{"compound": "Mg2Cd3S3Se2", "space_group": "R3m", "system": "+3% biaxial strain in the (0001) plane", "method": "HSE", "computed minimum direct band gap [eV]": 1.957, "energy relative to the unstrained structure [meV atom⁻¹]": 13.49, "average in-plane normal stress (+ tensile, − compressive) [GPa]": 2.733}
{"compound": "ordered NaMg0.5Hg0.5F3", "space_group": "R3", "system": "-1% uniaxial strain along [1-100]", "method": "AK13", "computed minimum direct band gap [eV]": 4.417}
{"compound": "ordered Sr0.25Ca0.75Te0.5S0.5", "space_group": "Cmmm", "system": "-0.75% biaxial strain in the (001) plane", "method": "HSE", "computed minimum direct band gap [eV]": 2.663}
{"compound": "ordered Cd0.5Zn0.5Te", "space_group": "P-4m2", "method": "GW (G0W0 from HSE06)", "computed minimum direct band gap [eV]": 2.039}
{"compound": "AlGa2PAs2", "space_group": "P3m1", "method": "RS-DDH", "computed minimum direct band gap [eV]": 1.731}
{"compound": "Ga4NAs2P", "space_group": "I-42m", "method": "DD-RSH-CAM+SOC", "computed minimum direct band gap [eV]": 0.820}
{"compound": "CaC2-II", "method": "LDA", "computed minimum direct band gap [eV]": 2.485}
{"compound": "TiLi2K2Se4", "space_group": "C222", "system": "+1.5% shear strain between [100] and [001]", "method": "B3LYP", "computed minimum direct band gap [eV]": 3.076}
{"compound": "ordered Sc0.25In0.25Al0.5N", "space_group": "C2/m", "system": "-0.8% biaxial strain in the (100) plane", "method": "HSE", "computed minimum direct band gap [eV]": 3.239}
{"compound": "FrLuSe2", "space_group": "P63/mmc", "method": "r²SCAN", "computed minimum direct band gap [eV]": 2.468}
{"compound": "I8BrCl3", "space_group": "P1", "system": "-1.5% biaxial strain in the (100) plane", "method": "DD-r2SCANH", "computed minimum direct band gap [eV]": 2.660}
{"compound": "CsSbTe2", "space_group": "R3m", "method": "PBEsol+D3(BJ)", "computed minimum direct band gap [eV]": 1.125}
{"compound": "ordered In2CS0.5Se0.5", "space_group": "I-4", "method": "r²SCAN", "computed minimum direct band gap [eV]": 0.790}
{"compound": "zinc blende BeSe", "method": "GGA-PBEsol", "computed minimum direct band gap [eV]": 4.312, "experiment": "smallest direct gap = 5.5 eV (zincblende, direct gap at zone centre)"}
{"compound": "CdHgZn2Te4", "space_group": "P-4m2", "method": "DD-r2SCANH", "computed minimum direct band gap [eV]": 1.454}
{"compound": "Be2Zn2S3Te", "space_group": "Amm2", "system": "at 4 GPa", "method": "GGA-PBEsol", "computed minimum direct band gap [eV]": 1.678}
{"compound": "Al2GaP3", "space_group": "Imm2", "system": "at 2 GPa", "method": "HSE", "computed minimum direct band gap [eV]": 2.599}
{"compound": "BiNaK2", "space_group": "P6_3/mmc", "system": "-3% biaxial strain in the (0001) plane", "method": "HSE", "computed minimum direct band gap [eV]": 0.397, "energy relative to the unstrained structure [meV atom⁻¹]": 8.521, "average in-plane normal stress (+ tensile, − compressive) [GPa]": -1.206}
{"compound": "SnCuY3S7", "space_group": "P6_3", "method": "TASK", "computed minimum direct band gap [eV]": 2.146}
{"compound": "Sr3Bi2O4Te2", "space_group": "R-3m", "method": "HSE06+D3(BJ)", "computed minimum direct band gap [eV]": 2.128, "harmonic mean of the directional hole effective masses [m_0]": 0.246, "G_VRH [GPa]": 30.46, "isotropic Young's modulus in the Voigt–Reuss–Hill (VRH) scheme [GPa]": 78.87, "elastic stiffness c11 [GPa]": 120.3, "elastic stiffness c12 [GPa]": 61.70}
{"compound": "Be2CdS2Se", "space_group": "Imm2", "method": "GLLB-SC", "computed minimum direct band gap [eV]": 3.045}
{"compound": "PtZrHfSe6", "space_group": "P3m1", "system": "+1% biaxial strain in the (0001) plane, other dimensions held", "method": "sX-LDA", "computed minimum direct band gap [eV]": 1.016, "energy relative to the unstrained structure [meV atom⁻¹]": 2.294, "average in-plane normal stress (+ tensile, − compressive) [GPa]": 1.700}
{"compound": "Au2BrI", "space_group": "P-421m", "system": "-0.5% uniaxial strain along [110]", "method": "HSE06+D3(BJ)", "computed minimum direct band gap [eV]": 2.676, "energy relative to the unstrained structure [meV atom⁻¹]": 0.040, "uniaxial tensile stress (negative in compression) [GPa]": -0.092}
{"compound": "CaNa2GeCl6", "space_group": "R3", "system": "-0.75% biaxial strain in the (0001) plane", "method": "DD-PBE0", "computed minimum direct band gap [eV]": 6.312}